Computed values

According to HSE, Gd2HgO4 (C2/m) has a theoretical band gap of 3.8 eV. According to HSE, AuSiP (R3m) has a theoretical band gap of 1.4 eV. According to the RPA on a second structure type (on r2SCAN's orbitals), half-Heusler magnesium silver antimonide has a relative energy of the ZrBeSi-type form by the RPA of 162 meV per atom and an absolute RPA energy difference from the ZrBeSi-type form of 162 meV per atom. At the r²SCAN level, the (310) surface of CaCu2Zn9 (I41/amd) shows a surface energy of 1.2 J/m².